{"formula": "Al2O3 film on the Al0.25Ga0.75N(0001) substrate", "case": "Al atom (bonded to 4 O at 1.86 to 2.08 Å; 1.6 Å from the defect's centre; 4.1 Å into the amorphous Al2O3 from the interface at the Ga face (0001) of Al0.25Ga0.75N) at an O vacancy (charge 0; 3.6 Å into the amorphous Al2O3 from the interface at the Ga face (0001) of Al0.25Ga0.75N) in a stack", "xc": "PBEsol ΔSCF on HSE06 geometries", "remark": "atoms' shifts narrowly missed their lab check; one small model of the interface; the glass has partly ordered; the frozen core made Al's shifts 12% off in test molecules; includes this model's interface dipole", "Al 2p core-level shift (CLS) from the mean binding energy inside the Al0.25Ga0.75N in the absence of the defect [eV]": 0.43, "initial-state contribution to the Al 2p core-level shift relative to the mean line position inside defect-free Al0.25Ga0.75N [eV]": 0.43, "screening contribution to the Al 2p core-level shift, referenced to the average inside the Al0.25Ga0.75N without the defect [eV]": 0.00}